Calculated properties

Compound & Symmetry & System & Functional & Calculated energy gap [eV] \\
\hline
tetragonal AlPdRhZn & P4mm, tetragonal & under 6 GPa & HISS & 0.0 \\